Formula  Symmetry  measured  Theory  Result
WCuSi  P-3m1  -  r2SCAN  mass density 11.02 g/cm3; energy above the convex hull of competing phases 339 meV atom⁻¹; cohesive energy 5.33 eV per atom; DOS at the Fermi level 0.32 per eV per atom
Ni7Mn8O24  P-3  -  HSE06  mass density 5.60 g/cm3; energy above the convex hull of competing phases 68 meV atom⁻¹
SrCo2GeO6  R-3  -  r²SCAN+U  mass density 5.09 g/cm3; energy above the convex hull of competing phases -15 meV atom⁻¹
IrAsO5  P212121  -  r²SCAN+rVV10  mass density 6.74 g/cm3; energy above the convex hull of competing phases 240 meV atom⁻¹; cohesive energy 4.38 eV per atom
monoclinic BaBiO3  C2/m  BaBiO3 (orthorhombic): density = 7.88 g/cm³  r2SCAN  mass density 7.90 g/cm3; energy above the convex hull of competing phases -21 meV atom⁻¹; cohesive energy 4.56 eV per atom
Zr3O2  Cm  -  r2SCAN  mass density 6.82 g/cm3; energy above the convex hull of competing phases 23 meV atom⁻¹; cohesive energy 6.88 eV per atom; DOS at the Fermi level 0.21 per eV per atom
ZnTa2N4  P212121  -  r2SCAN  mass density 9.59 g/cm3; energy above the convex hull of competing phases 25 meV atom⁻¹; cohesive energy 6.22 eV per atom
Zr2SnSe5  P3m1  -  r²SCAN+rVV10  mass density 5.38 g/cm3; energy above the convex hull of competing phases 30 meV atom⁻¹; cohesive energy 4.89 eV per atom